First-principles data

Within phonons alone in r2SCAN, at 300 K, LiPd (R-3m, No. 166) is found to have a r2SCAN electron mean free path at 300 K of 40.5 nm.
Within phonons alone in r2SCAN, at 300 K, NiPdZn2 (P4/mmm, No. 123) is found to have a r2SCAN electron mean free path at 300 K of 27.6 nm.